Crystal & System & Method & Result \\
\hline
gaseous Sn(NMe2)3(OiPr) & - & PBE0-D3(BJ) & Sn-N bond length (central atom to ligand) 2.014 Å; Sn-O bond length (central atom to ligand) 1.970 Å; intrinsic atomic orbital partial charge on the central tin 1.54 e; central-atom Sn charge from Bader charge analysis 2.24 e \\
first intermediate in the aqueous cleavage of the Ti-N bond of Ti(OH)3-NHTi(OH)3 (a cluster model of the oxidised surface of a nitride of Ti) by H2SO4 & 3 further explicit waters, etchant at 1 mol/L, its parts already together, a path on which the metal first binds the new group; at this point: with the bond whole and a new group other than water on the metal & B3LYP-D4/C-PCM & Ti–N(leaving group) distance 2.113 Å \\